First-principles data

r²SCAN predicts that Sn<sub>5</sub>(PO<sub>4</sub>)<sub>6</sub> (R3, No. 146) has a density of 4.11 g/cm^3, an E<sub>hull</sub> (compound itself excluded from the hull) of -3 meV per atom and a cohesive energy E<sub>c</sub> of 5.17 eV atom⁻¹.
LDA predicts that Sc<sub>8</sub>WN<sub>10</sub> (C2/m, No. 12) has a density of 5.38 g/cm^3, an E<sub>hull</sub> (compound itself excluded from the hull) of 57 meV per atom and a N(E<sub>F</sub>) of 0.01 per eV per atom.